Computed values

An O atom (neighbours Zn at 1.94 Å (which has 3 O), Ga at 1.95 Å (4 O), Zn at 2.02 Å (4 O), Zn at 2.14 Å (5 O); 3.47 Å from the defect) at an O vacancy (charge +2; the missing O was bonded to 1 Ga and 3 Zn; nearest metals Zn at 2.3 Å, Zn at 2.4 Å, Zn at 2.7 Å, Ga at 3.0 Å and Ga at 3.5 Å) in amorphous Ga-Zn oxide (Ga:Zn = 1:2) (1 eV broadening, energy scale calibrated to ZnO's measured peak) was studied in LAK with a full core hole on r²SCAN geometries (remark: such values missed their lab check; a learned potential made the glass), where its O K-edge XANES onset energy at σ = 0.25 Mb equals 532.17 eV, its centre of gravity of the oxygen K-edge X-ray absorption spectrum over 528–548 eV equals 538.57 eV, its X-ray absorption peak energy Ep (O K edge, 1st of 4 peaks) equals 533.7 eV, its O K-edge photoabsorption peak location (no. 2 of 4) equals 535.9 eV, its oxygen K-edge NEXAFS peak position (3rd peak out of 4) equals 538.0 eV and its O K-edge XAS peak position (4th of 4 peaks) equals 545.9 eV.

An O atom (neighbours In at 2.08 Å (which has 6 O), In at 2.09 Å (6 O), In at 2.14 Å (6 O)) in amorphous oxide with a metal composition of In:Ga:Zn = 2:3:1 (defect-free, melt-quenched sample 7, broadened by 1 eV, energy scale aligned to the experimental peak of ZnO) was studied in LAK with a full core hole on r²SCAN geometries (remark: such values missed their lab check; a learned potential made the glass), where its O K-edge XANES onset energy at σ = 0.25 Mb equals 531.59 eV, its centre of gravity of the oxygen K-edge X-ray absorption spectrum over 528–548 eV equals 538.44 eV, its X-ray absorption peak energy Ep (O K edge, 1st of 2 peaks) equals 533.3 eV and its O K-edge photoabsorption peak location (no. 2 of 2) equals 538.5 eV.